compound, symmetry, theory, result, observed
barium diiodide (BaI2), P-62m, r2SCAN+rVV10, density 5.22 g/cm³; energy above competing phases -303 meV/atom; cohesive energy 3.81 eV/atom, "BaI2 (Pnma): cohesive energy = 237 kcal/mol; BaI2 (orthorhombic, Pnma): density = 5.15 g/cm³ (298 K)"
CaMg3Hg4, Im-3m, r²SCAN, density 8.57 g/cm³; energy above competing phases 47 meV/atom; cohesive energy 1.43 eV/atom; states at Fermi level 0.42 per eV per atom, -
Y2SiS, I41/amd, r²SCAN, density 4.24 g/cm³; energy above competing phases 17 meV/atom; cohesive energy 5.58 eV/atom; states at Fermi level 0.15 per eV per atom, -
Li3MnOF3, P4/nmm, r2SCAN+U, density 3.38 g/cm³; energy above competing phases 44 meV/atom, -
Be2Ti3N4, R-3m, GGA-PBE, density 4.69 g/cm³; energy above competing phases 86 meV/atom; cohesive energy 6.29 eV/atom; states at Fermi level 0.37 per eV per atom, -
K2NaGaP2, Ibam, vdW-DF3-opt2, density 2.58 g/cm³; energy above competing phases -55 meV/atom, "density = 2.521 g/cm³ (orthorhombic, X-ray density)"
KBa3Bi2H, Imm2, r²SCAN, density 5.48 g/cm³; cohesive energy 2.95 eV/atom, -
antimony(III) phosphate (SbPO4), P2_1/m, r²SCAN, density 4.29 g/cm³; energy above competing phases -71 meV/atom; cohesive energy 4.91 eV/atom, density = 4.45 g/cm³ (X-ray density)
Sr2Au3Hg, P-6m2, r²SCAN, density 10.16 g/cm³; states at Fermi level 0.467 per eV per atom, -
NaSn2As2, P63/mmc, r2SCAN+rVV10, density 5.29 g/cm³; cohesive energy 3.15 eV/atom; states at Fermi level 0.279 per eV per atom, -
RbI2, P-1, rev-vdW-DF2, density 4.01 g/cm³; energy above competing phases 53 meV/atom, -
NaMo6Te8, R-3, r²SCAN, density 7.02 g/cm³; energy above competing phases 12 meV/atom; cohesive energy 3.91 eV/atom; states at Fermi level 0.39 per eV per atom, -
Ba2ThS3, P-3m1, GGA-PBEsol, density 6.04 g/cm³; states at Fermi level 0.36 per eV per atom, -
rubidium tetrafluoroaluminate (RbAlF4), P4/mmm, r2SCAN+rVV10, density 3.79 g/cm³; energy above competing phases 7 meV/atom; cohesive energy 5.05 eV/atom, -
C49 hafnium digermanide, -, r²SCAN, density 10.09 g/cm³; energy above competing phases -20 meV/atom; cohesive energy 5.21 eV/atom; states at Fermi level 0.27 per eV per atom, -
MoNiP8, P-31c, GGA-PBEsol, density 4.65 g/cm³; states at Fermi level 0.20 per eV per atom, -
Re2Co, P63/mmc, GGA-PBE, density 17.53 g/cm³; energy above competing phases 151 meV/atom; cohesive energy 6.81 eV/atom; states at Fermi level 1.23 per eV per atom, -
LiMgSCl, Pmn2_1, r²SCAN, density 1.87 g/cm³; energy above competing phases 57 meV/atom; cohesive energy 3.70 eV/atom, -
Hf2NiBeSi2, P-6m2, r²SCAN, density 9.05 g/cm³; energy above competing phases 103 meV/atom; cohesive energy 5.78 eV/atom; states at Fermi level 0.58 per eV per atom, -
TlInPb2, P4/mmm, r²SCAN, density 10.24 g/cm³; energy above competing phases 27 meV/atom; cohesive energy 2.52 eV/atom; states at Fermi level 0.44 per eV per atom, -
CaTaO2N, P212121, r2SCAN+rVV10, density 7.30 g/cm³; energy above competing phases 0 meV/atom; cohesive energy 6.91 eV/atom, -
YPt2Al2, P4/nmm, r²SCAN, density 9.74 g/cm³; cohesive energy 5.74 eV/atom; states at Fermi level 0.574 per eV per atom, -
MgPd2Si, Fm-3m, r²SCAN, density 7.67 g/cm³; cohesive energy 4.25 eV/atom; states at Fermi level 0.354 per eV per atom, -
ZnBr3Cl, P3_112, r2SCAN+rVV10, density 3.66 g/cm³; cohesive energy 2.15 eV/atom, -
KMg2In4, P4/mmm, r²SCAN, density 4.38 g/cm³; energy above competing phases 84 meV/atom; cohesive energy 2.12 eV/atom; states at Fermi level 0.39 per eV per atom, -
K2HfO3, Cmcm, r²SCAN, density 4.76 g/cm³; energy above competing phases 5 meV/atom; cohesive energy 5.48 eV/atom, -
ScCuZnGa, F-43m, r²SCAN, density 6.63 g/cm³; cohesive energy 3.38 eV/atom; states at Fermi level 0.334 per eV per atom, -
Zr3Te, I-4, r2SCAN+rVV10, density 7.32 g/cm³; energy above competing phases -21 meV/atom; cohesive energy 5.71 eV/atom; states at Fermi level 0.70 per eV per atom, -
K4Cu3Sn20, R3, r2SCAN+rVV10, density 5.36 g/cm³; energy above competing phases 80 meV/atom; cohesive energy 3.22 eV/atom; states at Fermi level 0.32 per eV per atom, -
K2Sr(CO3)2, R-3m, r²SCAN, density 2.90 g/cm³; energy above competing phases 11 meV/atom; cohesive energy 5.40 eV/atom, -
AgSb2, Pa-3, r²SCAN, density 7.53 g/cm³; cohesive energy 2.50 eV/atom; states at Fermi level 0.486 per eV per atom, -
KCd6(P3O10)(P2O7)2, P21/m, r²SCAN, density 4.48 g/cm³; energy above competing phases -1 meV/atom; cohesive energy 4.79 eV/atom, -